Simulation summary

CsFS2Th (space group No. 11) by r2SCAN+rVV10 => Vzz at the Cs nucleus -2.09 ×10²¹ V/m², EFG asymmetry parameter η at the Cs site 0.09, absolute value of the nuclear quadrupole coupling constant of cesium 0.174 MHz, highest zero-field quadrupole resonance frequency of the Cs nuclei 0.037 MHz, Vzz at the Th nucleus 20.6 ×10²¹ V/m², EFG asymmetry parameter η at the Th site 0.33
CrN2Ti (space group No. 166) by DFT (r2SCAN) => Vzz at the Cr nucleus 1.86 ×10²¹ V/m², EFG asymmetry parameter η at the Cr site 0.00, absolute value of the nuclear quadrupole coupling constant of chromium 6.76 MHz, highest zero-field quadrupole resonance frequency of the Cr nuclei 3.38 MHz, Vzz at the Ti nucleus 0.13 ×10²¹ V/m², EFG asymmetry parameter η at the Ti site 0.00
AlMoZn2 (space group No. 123) by DFT (r2SCAN) => Vzz at the Mo nucleus -2.98 ×10²¹ V/m², EFG asymmetry parameter η at the Mo site 0.00, absolute value of the nuclear quadrupole coupling constant of molybdenum 1.58 MHz, highest zero-field quadrupole resonance frequency of the Mo nuclei 0.475 MHz, Vzz at the Zn nucleus 5.36 ×10²¹ V/m², EFG asymmetry parameter η at the Zn site 0.03
CaGaMg6 (space group No. 38) by DFT (r2SCAN) => Vzz at the Ca nucleus 1.37 ×10²¹ V/m², EFG asymmetry parameter η at the Ca site 0.38, absolute value of the nuclear quadrupole coupling constant of calcium 1.35 MHz, highest zero-field quadrupole resonance frequency of the Ca nuclei 0.285 MHz, Vzz at the Ga nucleus -6.45 ×10²¹ V/m², EFG asymmetry parameter η at the Ga site 0.55